DFT results

According to r2SCAN + SOC, Ca3EuBr8 in #166 has a magnetic anisotropy constant of -0.049 MJ/m³ and a magnetic anisotropy energy of -0.12 meV per magnetic atom.
At the r2SCAN + SOC level, YFeAl2 in #63 shows a magnetic anisotropy constant of 0.48 MJ/m³, a magnetic anisotropy energy of 0.22 meV per magnetic atom, a magnetic anisotropy field of 3.6 T, a magnetic hardness parameter of 2.31 and a bound on the energy product of 22 kJ/m³.
At the r2SCAN + SOC level, TaNiVS4 in Imma shows a magnetic anisotropy constant of 0.72 MJ/m³ and a magnetic anisotropy energy of 0.27 meV per magnetic atom.
At the r2SCAN + SOC level, MnNi4Ga in #12 shows a magnetic anisotropy constant of 0.37 MJ/m³ and a magnetic anisotropy energy of 0.16 meV per magnetic atom.
According to r2SCAN + SOC, VMnGa in P63/mmc has a magnetic anisotropy constant of -0.075 MJ/m³, a magnetic anisotropy energy of -0.0099 meV per magnetic atom and a spin magnetisation of 0.41 T.
At the r2SCAN + SOC level, VCoNiIr in #47 shows a magnetic anisotropy constant of 2.80 MJ/m³.
According to r2SCAN + SOC, PdV2S4 in #2 has a magnetic anisotropy constant of 0.24 MJ/m³ and a magnetic anisotropy energy of 0.090 meV per magnetic atom.
According to r2SCAN + SOC, LaZr2Co2 in #139 has a magnetic anisotropy constant of 0.013 MJ/m³ and a magnetic anisotropy energy of 0.0040 meV per magnetic atom.
At the r2SCAN + SOC level, Ti2CrAu in #123 shows a magnetic anisotropy constant of 2.56 MJ/m³ and a magnetic anisotropy energy of 0.99 meV per magnetic atom.
According to r2SCAN + SOC, MnFeSi in #189 has a magnetic anisotropy constant of 3.13 MJ/m³, a magnetic anisotropy energy of 0.35 meV per magnetic atom, a magnetic anisotropy field of 4.9 T, a magnetic hardness parameter of 1.25 and a bound on the energy product of 502 kJ/m³.
At the r2SCAN + SOC level, Y2Co5Ni5 in #47 shows a magnetic anisotropy constant of 1.54 MJ/m³, a magnetic anisotropy energy of 0.17 meV per magnetic atom, a magnetic anisotropy field of 5.2 T, a magnetic hardness parameter of 1.85 and a bound on the energy product of 113 kJ/m³.
At the r2SCAN + SOC level, NbCoRuIn in #216 shows a magnetic anisotropy constant of -0.23 MJ/m³ and a magnetic anisotropy energy of -0.088 meV per magnetic atom.
According to r2SCAN + SOC, Ti3CoZn2 in P4/mmm has a magnetic anisotropy constant of -0.11 MJ/m³ and a magnetic anisotropy energy of -0.059 meV per magnetic atom.
According to r2SCAN + SOC, BaCrWO6 in #5 has a magnetic anisotropy constant of 0.074 MJ/m³ and a magnetic anisotropy energy of 0.061 meV per magnetic atom.
According to r2SCAN + SOC, spinel CdFe2O4 in Fd-3m has a magnetic anisotropy constant of 0.21 MJ/m³ and a magnetic anisotropy energy of 0.055 meV per magnetic atom.
At the r2SCAN + SOC level, CrRu5Ga4 in #123 shows a magnetic anisotropy constant of 0.74 MJ/m³ and a magnetic anisotropy energy of 0.61 meV per magnetic atom.
According to r2SCAN + SOC, ordered V2Ga0.5Al0.5 in #123 has a magnetic anisotropy constant of 0.093 MJ/m³ and a magnetic anisotropy energy of 0.012 meV per magnetic atom.
At the r2SCAN + SOC level, C7H7MnN7O in Cc shows a magnetic anisotropy constant of 0.019 MJ/m³ and a magnetic anisotropy energy of 0.029 meV per magnetic atom.
According to r2SCAN + SOC, Mo4Cr5 in #139 has a magnetic anisotropy constant of -0.31 MJ/m³ and a magnetic anisotropy energy of -0.049 meV per magnetic atom.
According to r2SCAN + SOC, RhPd2 in #139 has a magnetic anisotropy constant of 0.41 MJ/m³, a magnetic anisotropy energy of 0.11 meV per magnetic atom and a magnetic anisotropy field of 1.8 T.
According to r2SCAN + SOC, MoFeRhPt in #119 has a magnetic anisotropy constant of -0.69 MJ/m³ and a magnetic anisotropy energy of -0.24 meV per magnetic atom.
According to r2SCAN + SOC, MnRhAl2 in #123 has a magnetic anisotropy constant of 0.60 MJ/m³, a magnetic anisotropy energy of 0.20 meV per magnetic atom, a magnetic anisotropy field of 2.7 T, a magnetic hardness parameter of 1.54 and a bound on the energy product of 63 kJ/m³.
At the r2SCAN + SOC level, Gd(OH)3 (gadolinium(III) hydroxide) in #176 shows a magnetic anisotropy constant of -0.59 MJ/m³ and a magnetic anisotropy energy of -0.23 meV per magnetic atom.
According to r2SCAN + SOC, Rb2CoAuO4 in #38 has a magnetic anisotropy constant of 0.0093 MJ/m³ and a magnetic anisotropy energy of 0.0096 meV per magnetic atom.